{"compound": "HfBa2O4", "space_group": "I4/mmm, tetragonal", "system": "at 300 kelvin", "method": "r²SCAN", "frequency ω at which the normalized cumulative κ_L of 100 nm grains reaches 50% [cm-1]": 97, "frequency ω at which the normalized cumulative κ_L of 100 nm grains reaches 90% [cm-1]": 327}
{"compound": "RhTiAs", "space_group": "F-43m, cubic", "method": "r²SCAN", "lattice vibrational free energy at 50 K [meV per atom]": 38, "lattice vibrational free energy at 100 K [meV per atom]": 35, "lattice vibrational free energy at 200 K [meV per atom]": 21, "lattice vibrational free energy at 298 K [meV per atom]": -3, "lattice vibrational free energy at 600 K [meV per atom]": -120, "lattice vibrational free energy at 1000 K [meV per atom]": -333}
{"compound": "rubidium ozonide", "space_group": "P2_1/c, monoclinic", "method": "r²SCAN", "pressure shift rate of the highest-frequency vibrational mode [cm-1/GPa]": 3.9, "−∂ln ν/∂ln V for the topmost phonon mode": 0.07, "lowest mode gamma of vibrations at 50 cm-1 or higher": -0.6, "bulk modulus of elasticity [GPa]": 18}
{"compound": "Al2TeO6", "space_group": "P42/mnm", "system": "at 600 K", "method": "r²SCAN", "wavenumber below which vibrational modes carry 50% of the heat current [cm-1]": 123, "wavenumber below which vibrational modes carry 90% of the heat current [cm-1]": 372}
{"compound": "AlCuSeS", "space_group": "I2_12_12_1, orthorhombic", "system": "at 300 kelvin", "method": "r²SCAN", "lattice heat conductivity [W/(m·K)]": 5.2, "lattice thermal conductivity κ_l in the absence of isotopic disorder [W/(m·K)]": 5.2, "lattice thermal conductivity at a crystallite size of 100 nm [W/(m·K)]": 2.3, "lattice thermal diffusivity α_L [mm²/s]": 2.8, "isochoric heat capacity per unit volume [MJ/(m³ K)]": 1.86, "heat-capacity-weighted anharmonic linewidth-to-frequency ratio in percent": 2.7}
{"compound": "anhydrous ammonia", "space_group": "P2_13, cubic", "method": "r2SCAN+rVV10", "mean phonon frequency ⟨ω⟩ for N atoms [cm-1]": 463, "mean phonon frequency ⟨ω⟩ for H atoms [cm-1]": 1688}
{"compound": "Nb3S5", "space_group": "P1", "system": "holes", "method": "r2SCAN + spin-orbit coupling", "remark": "The undoped crystal's own electrons and holes change the coefficient by 10 μV/K or more up to 10²⁰ per cm³ at 300 K, up to 10²⁰ at 600 K and up to 10²¹ at 900 K, and the second set's often at heavier doping and lower temperature too. Those values hang on the overlap, and on giving electrons and holes the same relaxation time. r2SCAN can close a real gap. HSE06 gives these bands no gap", "Seebeck coefficient (1e+18 cm⁻³ doping, 300 K) [uV/K]": 6, "Seebeck coefficient (1e+19 cm⁻³ doping, 300 K) [uV/K]": 13, "Seebeck coefficient (1e+20 cm⁻³ doping, 300 K) [uV/K]": 64, "Seebeck coefficient (1e+21 cm⁻³ doping, 300 K) [uV/K]": 30}
{"compound": "TbAsSe", "space_group": "Pnma, orthorhombic", "system": "at 300 kelvin", "method": "r²SCAN", "remark": "metallic, and in good metals electrons carry most of the heat; the lattice part leaves out scattering by electrons, so may be too high", "κ_L,a [W/(m·K)]": 2.9, "b-direction phonon thermal conductivity k_ph [W/(m·K)]": 8.0, "κ_L along c [W/(m·K)]": 6.8}
{"compound": "CuCdVO4", "space_group": "Cmcm", "method": "r²SCAN", "ε_∞": 5.83, "ε_ionic": 7.49, "index of refraction": 2.41, "linear birefringence": 0.538, "reflectivity below the band gap": 0.172, "electronic dipole polarizability [Å³ per formula unit]": 12.9}
{"compound": "CrAlGa2S6", "space_group": "C2/c, monoclinic", "method": "r²SCAN", "u_rms(Cr) along a at 298 K [Å]": 0.077, "rms displacement of Cr along the b axis at 298 K [Å]": 0.072, "rms displacement of Cr along c at 298 K [Å]": 0.070, "u_rms(S) along a at 298 K [Å]": 0.098, "rms displacement of S along the b axis at 298 K [Å]": 0.087, "rms displacement of S along c at 298 K [Å]": 0.081}
{"compound": "PbTe2", "space_group": "Pa-3", "method": "r2SCAN+rVV10", "highest phonon frequency ω_max [cm-1]": 183, "average phonon frequency ⟨ω⟩ [cm-1]": 76, "Debye temperature Θ_D based on the mean phonon frequency ⟨ω⟩ [K]": 146, "largest gap in the phonon spectrum [cm-1]": 73, "ZPVE [meV per atom]": 14.1, "c_v at 298 K [J/(g K)]": 0.159}
{"compound": "AlZnIr2", "space_group": "P4/mmm, tetragonal", "method": "PBEsol + spin-orbit coupling", "λ_ep": 0.15, "percentage of the electron-phonon coupling constant λ from the three lowest branches [%]": 49, "superconducting transition temperature [K]": 0.00, "T_c (anisotropic) [K]": 0.00, "phonon-enhanced Sommerfeld coefficient [mJ/(K² mol of formula units)]": 2.9, "N_↑(E_F) + N_↓(E_F) [per eV per atom]": 0.26}